We ran HSE06 + a hydrogenic model with r2SCAN's band mass on Er on Pb's site in B1 PbSe (remark: spin-orbit coupling matters here, and is left out; this method missed its lab check; 4f levels left out) and found that its (0/+) thermodynamic transition level above the valence band edge is 0.72 eV and its (0/+) thermodynamic transition level below the conduction band edge is 0.00 eV. We ran r2SCAN+rVV10 on Zr(NEtMe)4 adsorbed on GaN(0001), with NH2 on three in four of the top Ga atoms and NH3 on the rest (coverage 0.95 per nm², intact) (remark: not checked against measurements; the slab has an unscreened polarization field) and found that its adsorption energy, negative when adsorption is favourable is -0.95 eV. We ran HSE06 on Hf migration by the interstitial mechanism in ZrSiO4 (I41/amd) (path: the lowest for long-range travel along one line, charge +4) (remark: not checked against measurements) and found that its migration barrier is 1.08 eV, its pressure derivative of the migration barrier, dE_m/dP is 3.1 Å3, its rate of change of the diffusion barrier with equibiaxial tensile strain in the (001) plane is -348 meV/% and its change in migration barrier per unit tensile strain, uniaxial stress along [100] is -166 meV/%. We ran transition-state theory on r2SCAN+rVV10 on the reaction N-H* + Mn(EtCp)2 → N-Mn(EtCp)* + EtCpH (first ligand exchange) on β-Si3N4(0001) with mixed NH2 (6.0 per nm²) and NH (6.0 per nm²) termination (1.50 nm² cell) (remark: this method missed its lab check on barriers; a higher saddle may lie on the way; a spin crossing wasn't calculated) and found that its log10 of the rate constant in s⁻¹ from the adsorbed state at 100 °C is -4.2, its log10 of the rate constant in s⁻¹ from the adsorbed state at 200 °C is -0.4, its log10 of the rate constant in s⁻¹ from the adsorbed state at 300 °C is 2.1 and its log10 of the rate constant in s⁻¹ from the adsorbed state at 400 °C is 3.8. We ran r2SCAN on HSE06 geometries on the point defect Ni_Si in sinoite (Si2N2O) (charge -2, spin 1, about C1 symmetry, nucleus: Ni with 1 O at 1.88 Å and 3 N at 1.93 to 1.96 Å, part of the defect and with the most spin) (remark: transition-metal guests' couplings missed their lab check; much of the isotropic part may be the PAW potential's error; the orbital term is left out, and may be large) and found that its ⁶¹Ni isotropic hyperfine coupling constant a_iso is 38.9 MHz. We ran r2SCAN on the point defect Te_P in ordered Ga0.25Al0.75P (P-43m) (an ordered alloy) and found that its Bader charge on Te for defect charge state q = +1 is -1.26 e. We ran r2SCAN on an In atom (bonded to 6 O; 3.62 Å from the defect) at interstitial H (charge -1; as a hydroxyl; nearest metals Zn at 2.5 Å, Zn at 2.6 Å, Zn at 2.6 Å, Zn at 2.6 Å and In at 2.7 Å) in amorphous In-Ga-Zn oxide (In:Ga:Zn = 1:1:2) (remark: not checked against measurements; a learned potential made the glass; it may ionize in a larger cell; metals trap two of the electrons, and in HSE06 such forms are almost never as stable as charge +1; includes a lasting rearrangement of the glass; without the cell's charged background, about 0.2 eV higher per unit of positive charge; with the core hole its sign may differ) and found that its initial-state ΔBE(In 1s) vs. the In mean in the defect-free film is -0.14 eV and its initial-state chemical shift of the In 1s XPS binding energy from the same atom's defect-free value is -0.01 eV. When the gas-phase abstraction Co(N,N,N',N'-tetramethylethylenediamine)Cl2 + OH → Co(CH3N(CH2)CH2CH2N(CH3)CH3)Cl2 + H2O (tmeda: tetramethylethylenediamine) is calculated with PW6B95-D3(BJ)//ωB97X-D3(BJ) (remark: the same calculation in ωB97M-V missed its lab check on transition metals' reaction enthalpies; spin-contaminated), the H(products) − H(reactants) at 298 K is -137.5 kJ mol⁻¹. We ran binary-encounter-Bethe (BEB) theory on G0W0 levels//ωB97X-D3(BJ) on gaseous Cr(CO)4(PMe3) (name: tetracarbonyl(trimethylphosphine)chromium) (remark: not checked against measurements) and found that its total electron impact ionisation cross-section at 8 eV is 0.297 Å², its total electron impact ionisation cross-section at 10 eV is 1.07 Å², its total electron impact ionisation cross-section at 12 eV is 2.01 Å², its total electron impact ionisation cross-section at 15 eV is 3.98 Å², its total electron impact ionisation cross-section at 20 eV is 10.1 Å² and its total electron impact ionisation cross-section at 30 eV is 19.5 Å². We ran r2SCAN on B diffusion along the Σ9 (114)[1-10] symmetric tilt grain boundary in bcc Mo (remark: this method missed its lab check) and found that its energy of B in the substitutional position above its ground-state configuration there is 1.30 eV and its relative energy of interstitial B, referenced to the most stable B state there is 0.00 eV. When dissociation of adsorbed C2H4 into CH2CH* and H* on Al-terminated Ni2Al3(10-11) is calculated with harmonic transition-state theory on RPBE//rev-vdW-DF2, the log10 k_fwd (s⁻¹) at 200 °C is -0.7, the log10 k_fwd (s⁻¹) at 300 °C is 1.7, the log10 k_fwd (s⁻¹) at 400 °C is 3.4, the log10 of the backward rate constant in site⁻¹ s⁻¹ at 300 °C and unit coverages is 5.7 and the log10 of the reaction probability per gas-surface collision at 300 °C is -5.0. We ran ωB97M-V//ωB97X-D3(BJ) on the gas-phase ligand metathesis Ti(CH3CH(CH3)O)4 + Si2H6 → TiH(CH3CH(CH3)O)3 + CH3CH(CH3)OSiH2SiH3 (remark: not checked against measurements) and found that its H(products) − H(reactants) at 298 K is 65.0 kJ mol⁻¹, its ΔGr at 1 bar and 100 °C is 52.6 kJ mol⁻¹, its ΔGr at 1 bar and 200 °C is 49.1 kJ mol⁻¹, its ΔGr at 1 bar and 300 °C is 45.5 kJ mol⁻¹ and its ΔGr at 1 bar and 400 °C is 41.9 kJ mol⁻¹. We ran r2SCAN+rVV10 on perovskite SrHfO3 with 1 Mg for Hf and 1 W for Hf in 8 formula units (lowest arrangement found, stress-free, space group P-1, pseudocubic axes a ≤ b ≤ c) (remark: not checked against measurements) and found that its unit-cell edge length a is 4.045 Å, its length of lattice vector b is 4.048 Å, its lattice parameter c is 4.054 Å, its V_cell/Z is 66.39 Å3, its avg. ∠M–X–M (X = anion linking MX₆ octahedra) is 159.6 deg and its maximum deviation of the cell angles from 90° is 0.1 deg. We ran r2SCAN on TiAl (P4/mmm) (L10 structure, in uniaxial strain normal to (100), lateral lattice held) (remark: run without spin, though a magnetic state lies lower at the highest stress; past the first instability in r2SCAN) and found that its frequency of the softest non-translational phonon mode in a small supercell under 21% tensile strain (negative values denote imaginary modes) is -1.00 THz. When the band of the Si-H stretch of SiH2 bonded to C and Si (2 modes per cell) at the reacting site after the step SiH3CH3(g) → SiH2CH3* + H* (at the two atoms of one dimer (bare Si and bare Si)) on clean Si0.25Ge0.75(001)-2×1 (2.5 nm² cell) is calculated with r2SCAN+rVV10 (remark: the product may have lower forms), the ν̃_harm of the band's lowest-wavenumber component is 2167 1/cm, the ν̃_harm of the band's highest-wavenumber component is 2193 1/cm, the harmonic IR band position for out-of-plane polarization is 2193 1/cm and the harmonic wavenumber ν̃ probed by an in-plane electric field is 2174 1/cm. We ran r2SCAN on an In atom (bonded to 6 O; 2.95 Å from the defect) at interstitial H (charge +1; as a hydroxyl; nearest metals In at 2.8 Å, In at 2.9 Å, In at 2.9 Å, In at 3.0 Å and In at 3.0 Å) in amorphous oxide with a metal composition of In:Ga:Zn = 10:1:1 (remark: not checked against measurements; a learned potential made the glass; includes a lasting rearrangement of the glass; without the cell's charged background, about 0.2 eV higher per unit of positive charge; with the core hole its sign may differ) and found that its initial-state ΔBE(In 1s) vs. the In mean in the defect-free film is -0.03 eV and its initial-state chemical shift of the In 1s XPS binding energy from the same atom's defect-free value is 0.12 eV.